crystal, symmetry, system, theory, energy relative to the unstrained cell [meV/atom], "mean in-plane stress, positive in tension [GPa]"
TiSiO4, P2, +3% biaxial strain in the (010) plane, MACE-MPA-0 (machine-learned potential), 6.455, 2.262